Task: estimate the PET-OMAD-S (machine-learned potential) result for Ga2In4N3As3 (space group P3m1, no. 156).
Answer: minimum optical phonon frequency ω_min at the Γ point (imaginary modes negative) 23.50 cm-1

Task: estimate the r2SCAN meta-GGA result for Al3InSc2N6 (space group P-3m1, no. 164) (-0.8% biaxial strain in the (0001) plane).
Answer: minimum optical phonon frequency ω_min at the Γ point (imaginary modes negative) 98.62 cm-1, lattice thermal conductivity at 300 K, averaged over x, y and z 15.03 W/(m·K), lattice thermal conductivity κ_⊥ (normal to c) at 300 K 16.42 W/(m·K), lattice thermal conductivity in the c direction at 300 K 12.24 W/(m·K) and mean κ_lat of the monoisotopic crystal at T = 300 K 15.04 W/(m·K)

Task: estimate the GFN1-xTB (tight binding) result for SnGeSi4 (space group I-4m2, no. 119).
Answer: minimum optical phonon frequency ω_min at the Γ point (imaginary modes negative) 57.12 cm-1

Task: estimate the PET-OMat-S (machine-learned potential) result for B19′ TiNi.
Answer: minimum optical phonon frequency ω_min at the Γ point (imaginary modes negative) 147.7 cm-1

Q: What does r²SCAN+D3(BJ)-ATM give for VAlO4 (space group F-43m, no. 216)?
A: The minimum optical phonon frequency ω_min at the Γ point (imaginary modes negative) is -40.71 cm-1, the mean clamped-ion dielectric constant is 2.444, the isotropically averaged refractive index n(λ → ∞) is 1.563 and the optical birefringence (extraordinary minus ordinary) is 0.000.

Q: What does GGA-PBEsol give for BeZnGe2N4 (space group I-4)?
A: The minimum optical phonon frequency ω_min at the Γ point (imaginary modes negative) is 196.9 cm-1, the mean clamped-ion dielectric constant is 5.763, the isotropically averaged refractive index n(λ → ∞) is 2.401 and the optical birefringence (extraordinary minus ordinary) is 0.030.

Q: What does GGA-PBEsol give for GaIr2Zr (space group I4/mmm, no. 139)?
A: The minimum optical phonon frequency ω_min at the Γ point (imaginary modes negative) is 123.0 cm-1, the phonon-limited basal-plane resistivity at 300 K is 36.95 micro-ohm cm, the c-axis resistivity due to electron-phonon scattering at 300 K is 4.136 micro-ohm cm, the electron-phonon coupling strength λ is 0.237 and the average distance an electron travels between collisions at 300 K is 14.46 nm.

Task: estimate the PET-OMat-S (machine-learned potential) result for InPtNb (space group F-43m, no. 216).
Answer: minimum optical phonon frequency ω_min at the Γ point (imaginary modes negative) 172.4 cm-1

Q: What does rVV10 give for Pt2SnSe6 (space group P-3m1, no. 164) (at 8 GPa)?
A: The minimum optical phonon frequency ω_min at the Γ point (imaginary modes negative) is 43.85 cm-1.

Task: estimate the rVV10 result for UNI (space group P4/nmm, no. 129).
Answer: minimum optical phonon frequency ω_min at the Γ point (imaginary modes negative) 57.74 cm-1

Task: estimate the rVV10 result for SiF4 (space group I-43m, no. 217).
Answer: minimum optical phonon frequency ω_min at the Γ point (imaginary modes negative) 113.1 cm-1

Q: What does r2SCAN meta-GGA give for SnS2 (space group Fd-3m)?
A: The minimum optical phonon frequency ω_min at the Γ point (imaginary modes negative) is 63.67 cm-1, the mean clamped-ion dielectric constant is 6.371, the isotropically averaged refractive index n(λ → ∞) is 2.524 and the optical birefringence (extraordinary minus ordinary) is 0.000.
In experiments on SnS2 (CdI2 type, P-3m1), the refractive index is 2.72 (single crystal, at 2100 nm, in the basal plane, 300 K, reflectivity) and the size of the birefringence is 0.69 (single crystal, at 690 nm). In experiments on SnS2 (P-3m1), the electronic permittivity is 5.7 (along c, infrared reflectivity).

Q: What does r2SCAN meta-GGA give for In2CdO4 (space group P-42m, no. 111)?
A: The minimum optical phonon frequency ω_min at the Γ point (imaginary modes negative) is 73.12 cm-1.

Task: estimate the GGA-PBEsol result for Al2Ga5P3Sb4 (space group R3m, no. 160) (+3% biaxial strain in the (0001) plane).
Answer: minimum optical phonon frequency ω_min at the Γ point (imaginary modes negative) 29.55 cm-1

Task: estimate the GGA-PBEsol result for PtSe (space group R3m, no. 160) (+3% biaxial strain in the (0001) plane).
Answer: minimum optical phonon frequency ω_min at the Γ point (imaginary modes negative) 76.18 cm-1

Q: What does HSE06 hybrid DFT give for FeLiF6 (space group R-3, no. 148) (+3.6% shear strain between [0001] and [11-20])?
A: The minimum optical phonon frequency ω_min at the Γ point (imaginary modes negative) is 68.66 cm-1.

Q: What does HSE06 hybrid DFT give for Na2LiRhH6 (space group P-3m1) (+1.6% biaxial strain in the (0001) plane, other dimensions held)?
A: The minimum optical phonon frequency ω_min at the Γ point (imaginary modes negative) is -56.00 cm-1.

Q: What does HSE06 hybrid DFT give for Au2CaSi2 (space group I4/mmm, no. 139) (on the lattice of CaAu2Ge2)?
A: The minimum optical phonon frequency ω_min at the Γ point (imaginary modes negative) is 25.74 cm-1.

Q: What does HSE06 hybrid DFT give for FrCsTiCl6 (space group F-43m)?
A: The minimum optical phonon frequency ω_min at the Γ point (imaginary modes negative) is 38.86 cm-1.

Q: What does bond-order (force field) give for WZ GaAs?
A: The minimum optical phonon frequency ω_min at the Γ point (imaginary modes negative) is 93.54 cm-1.

Q: What does PET-OMAD-S (machine-learned potential) give for Al5P3Sb2 (space group Imm2, no. 44)?
A: The minimum optical phonon frequency ω_min at the Γ point (imaginary modes negative) is 54.65 cm-1, the lattice thermal conductivity at 300 K, averaged over x, y and z is 18.60 W/(m·K) and the mean κ_lat of the monoisotopic crystal at T = 300 K is 18.79 W/(m·K).

Task: estimate the r2SCAN meta-GGA result for AuCaSb (space group P63mc, no. 186) (-2.4% uniaxial strain along [1-100]).
Answer: minimum optical phonon frequency ω_min at the Γ point (imaginary modes negative) 46.63 cm-1

Task: estimate the r2SCAN meta-GGA result for TaLi3O4 (space group C2/m, no. 12) (-2% biaxial strain in the (001) plane).
Answer: minimum optical phonon frequency ω_min at the Γ point (imaginary modes negative) 120.5 cm-1, mean clamped-ion dielectric constant 3.756 and isotropically averaged refractive index n(λ → ∞) 1.938

Q: What does r2SCAN meta-GGA give for CuNb2Sb3 (space group P-4m2) (+1.5% uniaxial strain along [001], other dimensions held)?
A: The minimum optical phonon frequency ω_min at the Γ point (imaginary modes negative) is 88.16 cm-1.

Q: What does r2SCAN meta-GGA give for TlKSeS (space group Ima2, no. 46) (+1.5% uniaxial strain along [010])?
A: The minimum optical phonon frequency ω_min at the Γ point (imaginary modes negative) is 41.70 cm-1, the mean clamped-ion dielectric constant is 5.934 and the isotropically averaged refractive index n(λ → ∞) is 2.436.

Task: estimate the HSE06 hybrid DFT result for AgMgSr2 (space group R3m, no. 160).
Answer: minimum optical phonon frequency ω_min at the Γ point (imaginary modes negative) 68.38 cm-1

Task: estimate the r2SCAN meta-GGA result for L12 Ir3Nb (+1.5% biaxial strain in the (001) plane).
Answer: minimum optical phonon frequency ω_min at the Γ point (imaginary modes negative) 123.2 cm-1

Q: What does PET-OMAD-S (machine-learned potential) give for ZnCd3O4 (space group Pm, no. 6) (+5.4% shear strain between [001] and [010])?
A: The minimum optical phonon frequency ω_min at the Γ point (imaginary modes negative) is 47.21 cm-1.

Task: estimate the SevenNet-l3i5 (machine-learned potential) result for Cd2MgS2Te (space group P3m1, no. 156) (+3% biaxial strain in the (0001) plane).
Answer: minimum optical phonon frequency ω_min at the Γ point (imaginary modes negative) 36.30 cm-1

Q: What does GGA-PBEsol give for C54-TiSi2?
A: The minimum optical phonon frequency ω_min at the Γ point (imaginary modes negative) is 189.8 cm-1.

Task: estimate the GGA-PBEsol result for In2Al3ZnCa3 (space group P-62m, no. 189).
Answer: minimum optical phonon frequency ω_min at the Γ point (imaginary modes negative) 88.51 cm-1, phonon-limited basal-plane resistivity at 300 K 36.07 micro-ohm cm, c-axis resistivity due to electron-phonon scattering at 300 K 19.28 micro-ohm cm, electron-phonon coupling strength λ 0.334 and average distance an electron travels between collisions at 300 K 8.090 nm

Q: What does SevenNet-0+D3(BJ) (machine-learned potential) give for Bi4Sr4Rb3K (space group I4mm, no. 107) (+3.6% biaxial strain in the (001) plane) (remark: doubtful: it relaxed to a cell whose proportions differ from the given one's by over 8%)?
A: The minimum optical phonon frequency ω_min at the Γ point (imaginary modes negative) is 32.06 cm-1.